Computed values

formula  symmetry  theory  result  lab value
NbIr  P4/mmm  DFT-PBE  density 14.74 g/cm³; energy above competing phases -11 meV/atom; cohesive energy 7.70 eV/atom; states at Fermi level 0.82 per eV per atom  density = 15.2 g/cm³ (L1_0)
LiHfSe<sub>2</sub>  P-3m1  DFT-r2SCAN  density 7.20 g/cm³; energy above competing phases -9 meV/atom; cohesive energy 4.72 eV/atom; states at Fermi level 0.34 per eV per atom  -
Li<sub>7</sub>Si<sub>3</sub>  C2/m  DFT-PBE  density 1.48 g/cm³; energy above competing phases 0 meV/atom; cohesive energy 2.76 eV/atom; states at Fermi level 0.14 per eV per atom  -
Sr2NiTaO6  I4/m  r2SCAN+U  density 7.03 g/cm³; energy above competing phases 31 meV/atom; states at Fermi level 0.08 per eV per atom  -